Calculated properties

r2SCAN+rVV10 gives a short-circuited TaN(111)/Hf0.5Zr0.5O2(001)/TaN(111) capacitor with a polar Pca2_1 film and Ta-terminated electrodes (8 cation planes thick, ordered alloy, rock-salt TaN strained to fit the film, abrupt single-domain model, polarization counted from cubic fluorite, with 1/2 H added for each outermost cation at its top interface, polarized toward the top interface, planes counted from the interface that the polarization points away from) (remark: not checked against measurements; an electrode reconstructed) a g(EF) for cation layer 1 of 0.28 per eV per cation, a g(EF) for cation layer 2 of 0.014 per eV per cation, a g(EF) for cation layer 3 of 0.0014 per eV per cation, a g(EF) for cation layer 4 of 0.00018 per eV per cation, a g(EF) for cation layer 5 of 0.00031 per eV per cation and a g(EF) for cation layer 6 of 0.0037 per eV per cation. r2SCAN ΔSCF on r2SCAN+rVV10 geometries gives a C atom (in C5H14NSi; bonded to 3 H and N) of reacted SiMe3(NMe2) (split into C5H14NSi (on Ti) and H (on Ti)) on pristine Ti(0001) (coverage = 0.84/nm2) (remark: its lab check passed, but had no case like this; other products may be lower) a C 1s binding energy (referenced to the Fermi level, calibrated to one measured line) of 285.89 eV. r2SCAN+rVV10//rev-vdW-DF2 predicts that the dissociation of adsorbed HCHO into adsorbed HCO and H on F-precovered Ru(0001) (11.8 F atoms per nm²) (supercell area of 1.02 nm²) (remark: not checked against measurements) has a reaction energy relative to isolated adsorbed species, without coadsorbate interactions of 0.83 eV. PBEsol on HSE06 geometries predicts that a complex of F replacing O and Mg replacing Hf in o-HfO2 [Pca21, No. 29] (charge 0, spin 1/2, on the O site with 3 Hf at a mean 2.10 Å, about C1 symmetry, nucleus: Mg with 6 O at 2.08 to 2.30 Å and 1 F at 2.33 Å, part of the defect, 2.1 Å from the atom with the most spin) (remark: this charge is never the stable one; the electron may be partly the host's own; the isotropic part lacks core polarization) has a ²⁵Mg isotropic hyperfine coupling constant of 2.73 MHz and a ²⁵Mg axial hyperfine parameter b (A∥ = a + 2b) of -0.16 MHz. DFT-r2SCAN predicts that cleavage along the (11-21) plane of Si3N4 [P63/m, No. 176] (β-Si3N4-type structure, cleaved across a 0.52 Å interplanar gap, Si-terminated on both faces) has a largest site magnetic moment with the two halves pulled rigidly apart by 1.9 Å of 0.46 μB, a largest site magnetic moment with the two halves pulled rigidly apart by 2.6 Å of 0.50 μB, a largest site magnetic moment with the two halves pulled rigidly apart by 3.6 Å of 0.54 μB and a largest site magnetic moment with the two halves moved rigidly far apart of 0.54 μB. DFT-HSE06 gives W replacing Ga in wurtzite GaN (charge +2, spin 1/2, about Cs symmetry, nucleus: Ga with 4 N at 1.92 to 2.03 Å, 3.27 Å from the atom with the most spin, mean of 2 alike) a ⁶⁹Ga quadrupole coupling constant of 28.9 MHz, an asymmetry of the EFG tensor of 0.22, a net spin within the atom's Voronoi cell of 0.006 electrons, an atomic s spin population ρs (PAW sphere) of 0.002 electrons, an integrated p spin density inside the atomic PAW sphere of 0.003 electrons and a d-orbital spin population in the atom's PAW sphere of 0.001 electrons. optB88-vdW on rev-vdW-DF2 geometries predicts that an ordered monolayer of the phosphonic acid C11H23O3P (R-PO(OH)2 → RPO3H* + H*, R = undec-10-enyl, H* on a surface anion) on adsorbate-free anatase TiO2(101) (remark: not checked against measurements; a small difference, which magnifies errors) has an energy change per molecule added on taking the packing density from 2.58 to 3.45 per nm² (negative if energy is released) of -3.1 eV. DFT-PBEsol gives the band of the bend of OH bonded to Si (mixed with the Si-O stretch of OH bonded to Si; motion of the slab's own bonds; 2 modes per cell) at the reacting site before the step O-H* + HfBr4 → O-HfBr3* + HBr on hydroxylated α-cristobalite SiO2(101) (single silanols, 4.9 OH/nm²) (1.6 nm² surface cell) (remark: such values missed their lab check in r2SCAN+rVV10) an intensity-weighted band center in the harmonic approximation of 992 1/cm. DFT-PBEsol gives atomic chlorine adsorbed on the (110) surface of RuAl [Pm-3m, No. 221] (Cl adsorbed at the step of unreconstructed (5 4 -1) (step line along [1-11], 10.9 Å terraces), one per 10.3 Å of step, bonded to 1 Al and 1 Ru of the step edge and 1 Ru of the terrace) a z − z(unrelaxed step edge) of 1.80 Å, a lateral offset from the unrelaxed step edge toward the lower terrace of -0.53 Å and a minimum Cl-Al distance of 2.33 Å. ωB97X-D3(BJ) gives the gas-phase reaction Hf(CH3O)(MeCp)2(CH3) + Si(O)(OSiH3)2 → Hf(OSi(OSiH3)2(cyclo[C(CH3)CHCHCHCH]))(CH3O)(MeCp)(CH3) (second reactant: a molecular model of a silanone, which is an Si=O; surface modeled: silica) a bond length r(Hf–C) (reactant 1, reacting bond) of 2.50 Å, a MBO of the reacting Hf–C bond in reactant 1 of 1.63 and a Hirshfeld partial charge on the Hf atom of the first reactant of 0.56 e. PBEsol on r2SCAN+rVV10 geometries gives an orthorhombic (Pca2_1) Hf0.5Zr0.5O2(001) ferroelectric capacitor with Mo(110) electrodes at zero bias (8-cation-plane ordered-alloy film, bcc Mo electrodes strained to the film's in-plane lattice, abrupt monodomain model, P referenced to cubic fluorite, top electrode's interfacial plane replaced by Pt, polarization directed toward the top interface) (remark: not checked against measurements; an electrode reconstructed) a through-thickness electric field in the film (positive along P, negative against it) of 7.4 MV/cm. B3LYP-D4/C-PCM with no outer waters gives aqueous [Zr(C2H5O2)(OH)(H2O)5]²⁺ (distorted capped octahedral, singlet, ligand bound by 1 alcohol O, protonated at alcohol O; ligand, in any protonation state: ethylene glycol) a highest normal-mode frequency (harmonic) of 3842 1/cm. r2SCAN-D4//ωB97X-D3(BJ) gives the Zn(C2H5)(NH2)···NH3 precursor complex on the gas-phase protolysis pathway to Zn(NH2)2 + C2H6 (singlet state) (remark: not checked against measurements) a ΔH_298 with respect to the isolated reactants of -44.9 kJ mol⁻¹. DFT-HSE06 predicts that a complex of Ca replacing Al and Cl replacing O in corundum (Al2O3) (charge +1, spin 1/2, about C1 symmetry, nucleus: Al with 6 O at 1.78 to 2.22 Å, 2.22 Å from the atom with the most spin) (remark: the isotropic part lacks core polarization) has a smallest-magnitude principal value of the ²⁷Al hyperfine tensor of -21.3 MHz, an intermediate-magnitude principal value of the ²⁷Al hyperfine tensor of -22.3 MHz and a largest-magnitude principal value of the ²⁷Al hyperfine tensor of -22.9 MHz. r2SCAN+rVV10 gives a free-standing (011) film of 8 cation layers cut from non-polar orthorhombic (Pbcn) Hf0.5Zr0.5O2 (indexed on a 4.9 × 5.7 × 5.2 Å cell, Hf and Zr in alternate planes, with 2 H2O taken up on each face per 38 Å² cell) (remark: not checked against measurements; it may have no barrier to the lower form; sensitive to the arrangement of H; only metastable) a (d_1,2 − d_bulk)/d_bulk for cation planes numbered from the face with higher E_vac of -5.9 %, a (d_2,3 − d_bulk)/d_bulk for cation planes numbered from the face with higher E_vac of 0.2 %, a (d_3,4 − d_bulk)/d_bulk for cation planes numbered from the face with higher E_vac of 0.8 %, a (d_4,5 − d_bulk)/d_bulk for cation planes numbered from the face with higher E_vac of -1.4 %, a (d_5,6 − d_bulk)/d_bulk for cation planes numbered from the face with higher E_vac of 0.1 % and a (d_6,7 − d_bulk)/d_bulk for cation planes numbered from the face with higher E_vac of -0.7 %. rev-vdW-DF2 on r2SCAN+rVV10 geometries predicts that the reaction Si-Si + H2 → Si-H + H-Si of one molecule with one Si-Si bond in a-SiOₓ (x = 1.5, Si44O66 model) (via the lowest-energy TS located among the bonds studied) (remark: barely checked against measurements; the glass is a bond-switching model; probably about 0.2 eV too low, to judge by coupled cluster on molecules) has a barrier height from the molecule's lowest-energy configuration adjacent to the bond of 1.41 eV.